rock salt NbC (biaxially strained by +0.75% in the (001) plane) was studied in DFT (PBE), where its electronic density of states near the Fermi level (within about 0.2 eV) equals 0.377 states/eV per atom, its mean Fermi speed equals 7.938 10⁵ m/s, its strain energy equals 2.382 meV per atom and its mean in-plane stress σ_∥ (positive = tensile) equals 5.357 GPa.

AgAuPd2 (space group #225) was studied in DFT-LDA (remark: doubtful), where its electronic density of states near the Fermi level (within about 0.2 eV) equals 0.555 states/eV per atom and its mean Fermi speed equals 3.670 10⁵ m/s.

In2AuCu2 (space group #156) (biaxially strained by -1% in the (10-10) plane) was studied in DFT (PBEsol), where its electronic density of states near the Fermi level (within about 0.2 eV) equals 0.258 states/eV per atom, its strain energy equals 1.495 meV per atom and its mean in-plane stress σ_∥ (positive = tensile) equals -1.478 GPa.

Within DFT (r2SCAN), TaNb (space group Pm-3m) is found to have an electronic density of states near the Fermi level (within about 0.2 eV) of 1.385 states/eV per atom and a mean Fermi speed of 5.751 10⁵ m/s.

ThZn2 (space group P6/mmm) was studied in rVV10, where its electronic density of states near the Fermi level (within about 0.2 eV) equals 1.071 states/eV per atom and its mean Fermi speed equals 3.335 10⁵ m/s.

Cd2Zr (space group #139) was studied in DFT (PBE), where its electronic density of states near the Fermi level (within about 0.2 eV) equals 0.660 states/eV per atom and its mean Fermi speed equals 5.240 10⁵ m/s.

Within DFT (PBEsol), CoPdLa2Si4 (space group #38) (pressure: 4 GPa) is found to have an electronic density of states near the Fermi level (within about 0.2 eV) of 0.358 states/eV per atom.

Within optB88-vdW, HfWN2 (space group P-6m2) is found to have an electronic density of states near the Fermi level (within about 0.2 eV) of 0.259 states/eV per atom and a mean Fermi speed of 2.745 10⁵ m/s.

Within DFT (PBEsol), NiGe (space group Pm-3m) is found to have an electronic density of states near the Fermi level (within about 0.2 eV) of 0.486 states/eV per atom, a mean Fermi speed of 6.632 10⁵ m/s, a polycrystalline shear modulus in the Voigt-Reuss-Hill approximation of 17.52 GPa, a Hill-averaged Young's modulus of 50.66 GPa, a single-crystal elastic constant C11 of 180.0 GPa and a single-crystal elastic constant C12 of 142.4 GPa.

Within DFT (r2SCAN), PtAu4 (space group Immm) is found to have an electronic density of states near the Fermi level (within about 0.2 eV) of 0.324 states/eV per atom.

Within PBE+D3(BJ), LaSbN2I2 (space group Pmm2) (at 1 GPa) (remark: doubtful) is found to have an electronic density of states near the Fermi level (within about 0.2 eV) of 0.266 states/eV per atom.

Nb2SeTe3 (space group #156) was studied in LAK, where its electronic density of states near the Fermi level (within about 0.2 eV) equals 0.947 states/eV per atom.

SrZrPt2Bi2 (space group R3m) (+2.25% biaxial strain in the (0001) plane) was studied in r2SCAN+rVV10 (remark: doubtful), where its electronic density of states near the Fermi level (within about 0.2 eV) equals 0.069 states/eV per atom.

Within DFT-LDA, BaSrSn (space group Imm2) is found to have an electronic density of states near the Fermi level (within about 0.2 eV) of 0.986 states/eV per atom.

ReSb4 (space group #2) (biaxially strained by -0.5% in the (100) plane) was studied in DFT (PBEsol), where its electronic density of states near the Fermi level (within about 0.2 eV) equals 0.359 states/eV per atom, its strain energy equals 0.632 meV per atom and its mean in-plane stress σ_∥ (positive = tensile) equals -0.788 GPa.

Within DFT (PBEsol), Ti4CN3 (space group #12) (+2.25% biaxial strain parallel to (001), zero out-of-plane strain) is found to have an electronic density of states near the Fermi level (within about 0.2 eV) of 0.377 states/eV per atom, a strain energy of 19.89 meV per atom and a mean in-plane stress σ_∥ (positive = tensile) of 14.41 GPa.